HfVGe (#129), (0 0 1) slab, 21.6 Å film by HSE -> E_vac − EF 2.57 eV
TaW2SnS8 (Cm), sheet, 1 layer by mBEEF -> E_vac − EF 6.16 eV
Ta2Te3, neutral Te vacancy (site 3 of 3) in a sheet, 30-atom cell by r²SCAN+SOC -> E_vac − EF 4.37 eV
Ni5Ge, (100)-oriented film, about 11 Å thick, with Pd for the outermost Ni by HSE (remark: doubtful) -> E_vac − EF 4.39 eV
CaLa2P, (11-20) film, about 8 Å thick (on the ordered crystal's own axes) by r²SCAN -> E_vac − EF 2.76 eV
Co2Hf3Ge4 (C2/m), (010) surface, 7.9 Å film by GGA-PBEsol -> E_vac − EF 4.47 eV
WReTe4 (#2), isolated sheet, 1 layer by LDA (remark: doubtful) -> E_vac − EF 4.60 eV
Y3Si (#62), (0 1 0) slab, 4.5 Å film by r²SCAN+SOC -> E_vac − EF 2.88 eV
Cu7Al6 (R-3m), (10-11) surface, 12.4 Å film by r²SCAN+D3(BJ) -> E_vac − EF 4.55 eV
Ru2AlSi (#123), (1 1 0) slab, 4.1 Å film by LDA -> E_vac − EF 5.11 eV
RhGa3 (#136), (1 0 0) slab, 6.5 Å film by GGA-PBEsol -> E_vac − EF 4.39 eV
SnMoSe3Te (#6), isolated sheet, 1 layer by rev-vdW-DF2 (remark: doubtful) -> E_vac − EF 5.49 eV